Calculated properties

LDA predicts that VZr3SSe7 [P3m1] has an average DOS within approximately ±0.4 eV of the Fermi level of 0.362 states/eV per atom, a degree of spin polarisation around EF of 46.16 % and a largest on-site spin moment of 1.187 μ_B.

PET-OMAD-S (machine-learned potential) gives Zr₂GeSiO₈ [I4̄] (-3% strain along [100], no Poisson relaxation) a ΔE vs. the undeformed cell of 11.92 meV/atom and a uniaxial stress (tension positive) of -12.93 GPa.